First-principles data

W2Re2S4Te3Se [Pm, no. 6]
functional: vdW-DF
remark: doubtful: it includes the strain energy of another functional's geometry
mixing energy relative to WReS2Se2 and WReS2Te2 in the Pm structure: 0.523 meV/atom

WReS2TeSe [Pm, no. 6]
functional: PET-OMat-S (machine-learned potential)
remark: doubtful: it includes the strain energy of another functional's geometry
mixing energy relative to WReS2Se2 and WReS2Te2 in the Pm structure: -1.559 meV/atom